{"formula": "perovskite phase of LaScO3", "case": "(001) epilayer with +3% biaxial strain, sp. gr. P21/m", "xc": "r2SCAN+rVV10", "remark": "not checked against measurements", "effective coordination number of Sc": 5.9, "largest displacement of Sc from its ideal site [Å]": 0.00, "largest displacement of O from its ideal site [Å]": 0.61}
{"formula": "P63mc ZnO containing 2.6×10²¹ cm⁻³ of Zr_Zn substitutional defects (6.25% of Zn sites)", "case": "non-SOC calculation, ordered array of neutral impurities, host at its undoped r2SCAN lattice constants", "xc": "LAK on r2SCAN geometries", "remark": "not checked against measurements", "mean energy of the second-lowest Zr d level in the conduction band (above the valence band edge) [eV]": 4.70, "bottom of the second-lowest Zr d level in the conduction band (above the valence band edge) [eV]": 4.10, "top of the second-lowest Zr d level in the conduction band (above the valence band edge) [eV]": 7.20, "filling of the second-lowest Zr d level in the conduction band [%]": 0.0, "share on Zr of the second-lowest Zr d level in the conduction band [%]": 57}
{"formula": "rutile TiO2 supercell (8 formula units) containing 1 oxygen vacancy and 2 Al substituting for Ti", "case": "lowest-energy config. found, (001) film strained to match RuO2, s.g. Cm, ideal rutile axes a ≤ b", "xc": "PBEsol on r2SCAN+rVV10 geometries", "remark": "not checked against measurements", "mean Born effective charge of O along a [e]": -2.59, "mean Born effective charge of O along b [e]": -2.59, "mean Born effective charge of O along c [e]": -3.02}
{"formula": "a-InGaZnO (In:Ga:Zn = 1:2:1)", "case": "O atom (bonded to 1 In and 2 Ga; 3.41 Å from the defect) at an O vacancy holding one H (charge -1; as H on metal; the missing O was bonded to 1 In, 2 Ga and 1 Zn; nearest metals Zn at 1.8 Å, In at 2.2 Å, Ga at 2.4 Å, Ga at 3.1 Å and Zn at 3.4 Å)", "xc": "HSE06 on r2SCAN geometries", "remark": "such values missed their lab check; a learned potential made the glass; it may ionize in a larger cell; metals trap two of the electrons, and in HSE06 such forms are almost never as stable as charge +1", "quadrupole coupling C_Q of ¹⁷O [MHz]": 5.31}